Computed values

With strained cells' levels (r²SCAN, without spin-orbit coupling), we obtain for AlCa$_3$Sb$_3$ (Pnma) a valence-band deformation potential of 2.4 eV. When Mn4N (Pm-3m) is measured, the formation enthalpy is -30.3 kcal/mol (ε, 298.15 K, combustion calorimetry). With DFT (r2SCAN), we obtain for antiperovskite Mn4N (Pm-3m) a heat of formation of -0.31 eV/atom.